(0001)-oriented α-Al2O3 with 5.1 HBr/nm² adsorbed on a previously adsorbate-free surface, 1.37 nm² supercell
functional: r²SCAN+rVV10
remark: from a provisional projection
mean Br-Al ICOHP for added Br bonded to 1 Al: -7.50 eV
mean BO(Br–Al) by ICOBI, added Br bonded to 1 Al: 0.99